Simulation summary

Task: estimate the r²SCAN+rVV10 result for the reaction GeCl4(g) + H* → GeCl3* + HCl(g) (exchange with a surface group; the two bonds swap partners) at a surface Ge atom next to Si on H-covered Si(001)-2×1 (2.36 nm² cell).
Answer: length of the new Ge-Ge bond in the product 2.43 Å